Computed values

compound; space group; case; functional; remark; result; experimental value
monoclinic CaZrNi4Ge4; C2/m; -; PBEsol; -; D(E) averaged from about 0.2 eV below to about 0.2 eV above EF 0.705 states/eV per atom; -
L21 Ni2MnGa; -; -; r2SCAN; -; "D(E) averaged from about 0.2 eV below to about 0.2 eV above EF 0.684 states/eV per atom; ⟨vF⟩ 4.282 10⁵ m/s; spin polarization near EF -49.39 %; highest spin moment of any atom 3.597 μ_B"; ordered moment = 2.74 μB (L2_1, for Mn, extrapolated to 0 K, polarised neutron scattering)
rhombohedral NiAl3; R-3m; +0.75% biaxial strain in the (0001) plane; PBE; -; D(E) averaged from about 0.2 eV below to about 0.2 eV above EF 0.316 states/eV per atom; -
rhombohedral W3Mo4; R3m; +1.5% uniaxial strain along [0001], other dimensions held; PBEsol; -; "D(E) averaged from about 0.2 eV below to about 0.2 eV above EF 0.538 states/eV per atom; E_strained − E_unstrained 4.510 meV/atom; applied uniaxial stress (σ > 0 for tension) 6.407 GPa"; -
monoclinic TaWMo2; P2/m; -; PBE; -; "D(E) averaged from about 0.2 eV below to about 0.2 eV above EF 0.413 states/eV per atom; ⟨vF⟩ 7.330 10⁵ m/s; unscreened plasma energy averaged over polarisation directions 6.691 eV; ⟨ρλ⟩ (orientational average) 9.784 10⁻¹⁶ Ω m²"; -
VCl3; -; sheet, on the lattice of CrCl3; PBE; -; "D(E) averaged from about 0.2 eV below to about 0.2 eV above EF 1.085 states/eV per atom; spin polarization near EF 100 %; highest spin moment of any atom 1.876 μ_B"; -
gamma-Fe; -; -; AM05; not the ground state; "D(E) averaged from about 0.2 eV below to about 0.2 eV above EF 1.620 states/eV per atom; ⟨vF⟩ 3.774 10⁵ m/s; highest spin moment of any atom 0.000 μ_B"; ordered moment = 0.7 μB (fcc, for Fe, metastable fcc phase)
tetragonal TaCrN2; P4/mmm; +4.5% biaxial strain in the (001) plane; PBEsol; -; "D(E) averaged from about 0.2 eV below to about 0.2 eV above EF 0.443 states/eV per atom; ⟨vF⟩ 6.257 10⁵ m/s; spin polarization near EF 11.62 %; highest spin moment of any atom 2.571 μ_B; E_strained − E_unstrained 69.44 meV/atom; mean biaxial stress (tension positive) 22.68 GPa"; -